DFT results

crystal & symmetry & functional & result \\
\hline
LaMoO6Sb & P2_1/c, #14 & DFT-r2SCAN & bulk modulus 39 GPa \\
BiO4Sc & P4/nbm, #125 & HSE06+D3 & computed least direct gap 2.51 eV; density 7.77 g/cm³ \\